DFT results

When the (001) surface of Au5Zn2 (space group C2/c) (11.0 Å film) is calculated with r2SCAN, the mean nearest-neighbour distance is 2.616 Å, the height difference between the highest and lowest nuclei in the film is 9.381 Å and the shortest interatomic distance is 2.542 Å.